Calculated properties

Compound; Symmetry; System; Method; Remark; Result
CH4* dissociation to CH3* + H* at the (111) surface of nickel; -; -; optB88-vdW//rev-vdW-DF2; the same calculation in rev-vdW-DF2 missed its lab check; "energy barrier for the surface reaction from the adsorbed initial state 0.87 eV; TS energy vs. gas-phase reactant 0.69 eV"
Ge-H bond cleavage in Ge(SiH3)3-H (SiGe cluster model) by aqueous HF2⁻; -; 3 further explicit waters, etchant at 1 mol/L, direct path with no adduct; ωB97M-V/SMD//B3LYP-D4; this method missed its lab check; "relative Gibbs energy of the pre-reactive complex (25 °C, separated reactants as zero) 29.9 kJ/mol; G(TS) − ΣG(isolated reactants) at 25 °C for Ge–F formation and Ge–H scission with H transfer 138.9 kJ/mol; Gibbs free energy change from the separated reactants to the product complex at 25 °C 22.3 kJ/mol"
β-Ga2O3; C2/m; C on O's site next to F on O's site, in its lowest form at each charge; DD-r²SCAN; not checked against measurements; "lowest principal value of the elastic dipole tensor for q = -1, EF = E_VBM (positive = expansive) 11.5 eV; intermediate principal double-force moment of the defect (elastic dipole, positive = expansive), charge -1, Fermi level at the top of the valence band 15.6 eV; most positive principal value of the elastic dipole tensor for charge state -1, Fermi level pinned at the VBM (positive for an expansive defect) 16.3 eV"
4H-carborundum; -; ruthenium atom occupying a silicon lattice site (Ru_Si), in its lowest form at each charge; DD-r²SCAN; not checked against measurements; "lowest eigenvalue of the elastic dipole tensor in charge state 0 (positive for lattice expansion) 7.5 eV; middle principal value of the elastic dipole tensor Pij at q = 0 (positive = expands the crystal) 7.5 eV; maximum eigenvalue of the elastic dipole tensor Pij for q = 0 (positive = expansive) 7.8 eV"